First-principles data

PET-OMat-S (machine-learned potential) run on MnPd2Al4 (space group R-3m) finished: bulk modulus B = 121 GPa
GGA-PBEsol run on tetragonal RhAuBaP2 (space group I-4m2) finished: bulk modulus B = 72 GPa
EAM (force field) run on trigonal Al6CuNi3 (space group P3m1) finished: bulk modulus B = 86 GPa
SevenNet-0 (machine-learned potential) run on Y2AuPt3 (space group P4mm) finished: bulk modulus B = 112 GPa